{"formula": "alpha-germanium", "xc": "PBEsol", "mean density of states in a window of roughly ±0.4 eV centred on E_F [states/eV per atom]": 0.047, "Hill-averaged shear modulus G_H [GPa]": 47.33, "Young's modulus (Voigt–Reuss–Hill average) [GPa]": 115.3, "elastic tensor component C11 [GPa]": 115.0, "elastic tensor component C12 [GPa]": 44.83, "elastic tensor component C44 [GPa]": 57.84, "measured": "shear modulus 56.46 GPa, Young's modulus 132 GPa, C11 129.2 GPa (single crystal, 293 K, ultrasonic), C12 48.3 GPa (diamond, 300 K), C44 66.66 GPa (single crystal, 298 K)"}
{"formula": "Al4 Cu1", "sg": "#71", "xc": "PBEsol", "mean density of states in a window of roughly ±0.4 eV centred on E_F [states/eV per atom]": 0.402}
{"formula": "CaInAl2As", "sg": "P3m1", "case": "neutral Al vacancy (4-fold site), 30-atom cell", "xc": "PBE", "mean density of states in a window of roughly ±0.4 eV centred on E_F [states/eV per atom]": 0.350}
{"formula": "Li1 Pt1 Sc2", "sg": "#225", "case": "substitutional Ti impurity at the Sc site (Ti_Sc), 1 in 16", "xc": "PBEsol", "mean density of states in a window of roughly ±0.4 eV centred on E_F [states/eV per atom]": 0.693}
{"formula": "Si7 Sn5", "sg": "#8", "case": "substitutional As impurity at the Si site (As_Si) (site 2 of 7), 7.14% As", "xc": "r2SCAN", "mean density of states in a window of roughly ±0.4 eV centred on E_F [states/eV per atom]": 0.148}
{"formula": "As1 Ga1 In1 Sb1", "sg": "#160", "xc": "PBE", "mean density of states in a window of roughly ±0.4 eV centred on E_F [states/eV per atom]": 0.121}
{"formula": "Cr4 Mn1 O8 V1", "sg": "#216", "xc": "PW91", "remark": "not the ground state; doubtful", "mean density of states in a window of roughly ±0.4 eV centred on E_F [states/eV per atom]": 0.331, "spin polarisation in the vicinity of the Fermi level [%]": -1.45}
{"formula": "C1 Si3", "sg": "#115", "case": "substitutional Al impurity at the Si site (Al_Si) (next to 4 Si), 16.7% Al", "xc": "PBEsol", "mean density of states in a window of roughly ±0.4 eV centred on E_F [states/eV per atom]": 0.293}